Calculated properties

1. Nb$_3$Al$_5$ [Pmmm], indium replacing aluminum (site 1 of 4), 1/20 substitution: SevenNet-l3i5 (machine-learned potential) substitution energy 0.7 eV